DFT results

GdCoAgB2 (space group I-4m2), at 12 GPa
functional: PBEsol
volumetric change: -6.161 %

2H-tantalum disulfide, at p = 6 GPa
functional: PBE+D3(BJ)
volumetric change: -8.574 %

CdSnSSe (space group No. 123), at p = 3 GPa
functional: PBE
volumetric change: -4.580 %

Co4SnP (space group P-6m2), at 8 GPa
functional: PBE
volumetric change: -4.126 %

InPbS (space group No. 166), at p = 3 GPa
functional: rev-vdW-DF2
volumetric change: -7.757 %

ScIn$_{2}$P$_{2}$As (space group No. 187), at p = 3 GPa
functional: PBE+D3(BJ)
volumetric change: -7.326 %

InAl$_{2}$Sb$_{3}$ (space group No. 156), at p = 3 GPa
functional: PBEsol
volumetric change: -5.200 %

CoAg (space group No. 166), at p = 3 GPa
functional: PBE
volumetric change: -2.229 %

ZrTi5 (space group P-6m2), at 10 GPa
functional: PBEsol
volumetric change: -7.346 %

HgZnS2 (space group P3m1), at 2 GPa
functional: r2SCAN
volumetric change: -2.843 %

GaBNP (space group P3m1), at 10 GPa
functional: PBE
volumetric change: -5.569 %

Sr$_{2}$BiTaO$_{6}$ (space group No. 123), at p = 3 GPa
functional: PBE
volumetric change: -2.495 %

MgSnN2 (space group R3m), at 10 GPa
functional: PBE
volumetric change: -7.189 %

K$_{2}$BaGeO$_{4}$ (space group No. 82), at p = 3 GPa
functional: PBEsol
volumetric change: -10.74 %

Sn$_{3}$SeTe$_{2}$ (space group No. 164), at p = 8 GPa
functional: PBEsol
volumetric change: -11.61 %

MoReS$_{6}$ (space group No. 83), at p = 8 GPa
functional: PBEsol
volumetric change: -5.455 %

In$_{2}$Ga$_{6}$Te$_{3}$Se$_{5}$ (space group No. 156), at p = 1 GPa
functional: r²SCAN+D3(BJ)
volumetric change: -3.325 %

SiC (silicon carbide) (space group No. 194), at p = 2 GPa
functional: rev-vdW-DF2
volumetric change: -5.427 %

TlReS$_{4}$ (space group No. 141), at p = 2 GPa
functional: PBE
volumetric change: -10.06 %

PbSi7C4Ge4 (space group P3m1), at 2.5 GPa
functional: PBEsol
volumetric change: -2.562 %

ordered Hf$_{0.75}$Ti$_{0.25}$O$_{2}$ (space group No. 121), at p = 12 GPa
functional: PBEsol
volumetric change: -5.068 %

BaCaHfTiO$_{6}$ (space group No. 82), at p = 10 GPa
functional: LDA
volumetric change: -4.798 %

VWO$_{5}$ (space group No. 107), at p = 2.5 GPa
functional: r2SCAN
volumetric change: -1.735 %

ordered Ta$_{0.25}$Nb$_{0.75}$N (space group No. 166), at p = 5 GPa
functional: r2SCAN
volumetric change: -1.471 %